Calculated properties

crystal  case  theory  remark  result
Si nitride Si-N bond cleavage by H2PO4⁻ (Si(OH)3-NHSiH3 cluster, aqueous phase)  3 additional explicit water molecules, 1 M etchant, associative mechanism  ωB97M-V/SMD//B3LYP-D4  this method missed its lab check; the change with temperature is unreliable; ωB97M-V's Si-N barriers are far below those from measured etch rates  activation free energy at 80 °C (largest rise from the reactants or any earlier minimum) 72.0 kJ/mol; decadic logarithm of the Eyring–Polanyi rate per bond in s⁻¹ at 80 °C with etchant at 1 mol dm⁻³ 2.2; activation free energy at 160 °C (largest rise from the reactants or any earlier minimum) 88.4 kJ/mol; decadic logarithm of the Eyring–Polanyi rate per bond in s⁻¹ at 160 °C with etchant at 1 mol dm⁻³ 2.3
aqueous Si-Ge scission with OH⁻ as the etching species (SiH(GeH3)2-GeH3 cluster for SiGe)  3 additional explicit water molecules, 1 M etchant, associative mechanism  ωB97M-V/SMD//B3LYP-D4  this method missed its lab check; the change with temperature is unreliable; ωB97M-V's barriers for Ge and SiGe are far above those from measured etch rates  activation free energy at 80 °C (largest rise from the reactants or any earlier minimum) 65.6 kJ/mol; decadic logarithm of the Eyring–Polanyi rate per bond in s⁻¹ at 80 °C with etchant at 1 mol dm⁻³ 3.2